Computed values

r2SCAN meta-GGA gives HfRuGa (No. 189) a bulk modulus of 191 GPa.
r²SCAN+rVV10 gives LaRuGa3 (No. 221) a shear modulus of 59 GPa and a Young's modulus of 150 GPa.
r2SCAN meta-GGA gives ScMnSi (No. 189) a shear modulus of 74 GPa and a Young's modulus of 176 GPa.
r2SCAN meta-GGA gives the (11-1) surface of CuHg12Cd11O24 (No. 12) (remark: may be polar) a surface energy of 0.67 J/m2.
HSEsol predicts that Pb7BiAl16Te32 (I422) (remark: the magnetic order is undecided) has a net magnetic moment of 0.02 μB/atom.
HSE06 hybrid DFT gives SrAgAsO4 (No. 63) a net magnetic moment of 0.00 μB/atom.
r²SCAN+D4 predicts that UBr3F (No. 12) has a volume of 29.7 Å³/atom.
r²SCAN+rVV10 gives the (001) surface of HgC4N2H14Cl4 (No. 14) a semilocal electron affinity of 4.06 eV and a semilocal ionisation energy of 6.69 eV.
learned potential, on a structure that it relaxed and DFT didn't predicts that the (11-1) surface of beta-Cu2V2O7 (C2/c) (slab: large) has an adsorption energy of H by a learned potential, on a structure that it relaxed and DFT didn't of -1.03 eV.
r2SCAN meta-GGA predicts that AgCuHgSiSe4 (No. 82) has a density of 6.17 g/cm³, an energy above competing phases of 8 meV/atom and a cohesive energy of 3.08 eV/atom.
r²SCAN+rVV10 predicts that Ag2Se (No. 62) has a shear modulus of 16 GPa and a Young's modulus of 46 GPa.
r2SCAN meta-GGA predicts that Nb3Te2 (No. 139) has a formation energy of -0.41 eV/atom.